The (001) surface plane of calcium ruthenium silicide (CaRuSi2) [P2_1/m] (sites: 1) was studied in RPA, on RPBE's structures, where its hydrogen adsorption energy in the random phase approximation equals -0.22 eV, its nitrogen adsorption energy in the random phase approximation equals -0.86 eV and its hydrogen adsorption energy minus nitrogen adsorption energy within the random-phase approximation (RPA) equals 0.64 eV.
Within HSE06 hybrid DFT, zinc manganese oxide (ZnMnO3) [R-3] is found to have a calculated lowest direct bandgap of 3.44 eV.